First-principles data

Task: estimate the DFT (PBEsol) result for Al3N2As [I-4m2, #119] (+0.75% biaxial strain in the (001) plane).
Answer: electronic DOS in a window of about ±0.2 eV centered on the Fermi energy 0.080 states/eV per atom, energy relative to the unstrained structure 0.160 meV/atom and avg. in-plane stress (+ = tension) 0.437 GPa

Q: What does AM05 give for In4GaBN6 [P3, #143]?
A: The calculated band gap Eg is 0.32 eV.